First-principles data

Formula & System & Functional & Remark & Energy of the crystal that it was cut from relative to the bulk monoclinic (P21/c) phase [meV per cation] \\
\hline
freestanding HfO$_{2}$ membrane with (100) faces and 2 cation layers, derived from the polar oIII polymorph (Pca2_1) & c as the polar axis, unpassivated & one-shot HSE06 on r2SCAN+rVV10 orbitals and geometries & not checked against measurements & 71.9 \\
a free-standing (111) film of 2 cation layers cut from polar orthorhombic (Pca21) Hf0.5Zr0.5O2 & polar axis c, Hf and Zr in alternate planes, with 4 H2O taken up on each face per 45 Å² cell & one-shot HSE06 on r2SCAN+rVV10 orbitals and geometries & not checked against measurements & 66.1 \\
free-standing (011) slab of nonpolar orthorhombic (Pbcn) ZrO$_{2}$ with 3 cation layers & pristine surface, indexed using lattice parameters 5.0, 5.6 and 5.2 Å & PBEsol on r2SCAN+rVV10 geometries & not checked against measurements & 159.5 \\